Computed values

Formula & Symmetry & Case & Functional & Ionization energy [eV] \\
\hline
1T-stannic selenide & - & 2D sheet, 4 layers thick & LDA & 5.88 \\
Pb3C2Ge & P3m1 & (11-20) surface, 5.9 Å film & r²SCAN & 4.19 \\